rhombohedral CuAl [R-3m, no. 166] by revPBE → density of states within about 0.2 eV of the Fermi level 0.352 states/eV per atom
hexagonal MoPt [P-6m2, no. 187] by WC → density of states within about 0.2 eV of the Fermi level 0.756 states/eV per atom, mean Fermi velocity 5.685 10⁵ m/s
orthorhombic TaWMo2P4 [Pmm2, no. 25], +1.6% biaxial strain in the (001) plane by DFT (r2SCAN) → density of states within about 0.2 eV of the Fermi level 0.367 states/eV per atom, energy relative to the unstrained cell 10.80 meV/atom, mean in-plane stress, positive in tension 7.246 GPa
rhombohedral WSiC2 [R3m, no. 160] by RPBE → density of states within about 0.2 eV of the Fermi level 0.409 states/eV per atom, mean Fermi velocity 3.319 10⁵ m/s
hexagonal MoTaS4 [P-6m2, no. 187] by DFT (r2SCAN) → density of states within about 0.2 eV of the Fermi level 0.376 states/eV per atom
orthorhombic ordered TaAs0.5P0.5 [Imm2, no. 44], -3% biaxial strain in the (001) plane, other dimensions held by rSCAN → density of states within about 0.2 eV of the Fermi level 0.113 states/eV per atom, energy relative to the unstrained cell 51.54 meV/atom, mean in-plane stress, positive in tension -17.60 GPa
ZrCrN2 [P-6m2] by DFT (PBE) (remark: not the ground state) → density of states within about 0.2 eV of the Fermi level 0.429 states/eV per atom, mean Fermi velocity 4.172 10⁵ m/s, spin polarisation near the Fermi level 20.99 %, largest spin moment on one atom 2.842 μB
hexagonal MnPdAs [P-62m, no. 189] by RPBE → density of states within about 0.2 eV of the Fermi level 0.411 states/eV per atom, spin polarisation near the Fermi level 19.56 %, largest spin moment on one atom 3.822 μB
orthorhombic TaNbAsP [Imm2, no. 44], -3% biaxial strain in the (001) plane, other dimensions held by DFT (PBE) → density of states within about 0.2 eV of the Fermi level 0.137 states/eV per atom, energy relative to the unstrained cell 47.79 meV/atom, mean in-plane stress, positive in tension -16.05 GPa
NbSSe, nanosheet, on the lattice of MoSSe by DFT (r2SCAN) → density of states within about 0.2 eV of the Fermi level 0.862 states/eV per atom
rhombohedral NiHgAl4 [R-3m, no. 166], -2% biaxial strain in the (0001) plane by DFT (PBEsol) → density of states within about 0.2 eV of the Fermi level 0.305 states/eV per atom, energy relative to the unstrained cell 6.523 meV/atom, mean in-plane stress, positive in tension -3.039 GPa
TiMoSi4 [F222], +4.5% uniaxial strain along [001], other dimensions held by DFT (PBE) → density of states within about 0.2 eV of the Fermi level 0.389 states/eV per atom, uniaxial stress, positive in tension 13.90 GPa
InN [P-6m2], started as WC type by PBE+D3(BJ) → density of states within about 0.2 eV of the Fermi level 0.165 states/eV per atom, mean Fermi velocity 3.950 10⁵ m/s, energy relative to the wurtzite structure 524.4 meV/atom
ZnZr2 [I4/mmm], on the lattice of AuZr2 by DFT (LDA) → density of states within about 0.2 eV of the Fermi level 1.126 states/eV per atom, mean Fermi velocity 3.156 10⁵ m/s
orthorhombic La2PdNiGa4 [Amm2, no. 38], +1% uniaxial strain along [010], other dimensions held by DFT (PBEsol) → density of states within about 0.2 eV of the Fermi level 0.673 states/eV per atom, energy relative to the unstrained cell 0.864 meV/atom, uniaxial stress, positive in tension 1.561 GPa
delta2-molybdenum mononitride by AM05 → density of states within about 0.2 eV of the Fermi level 0.474 states/eV per atom, mean Fermi velocity 6.881 10⁵ m/s